Calculated properties

vanadium dichloride (VCl2) (#12), -3% biaxial strain in the (001) plane, other dimensions held by LDA (remark: doubtful) -> effective mass of electrons 1.45 m0
Fe2GeN4 (Fd-3m) by PBEsol -> magnetic moment 0.57 μB per atom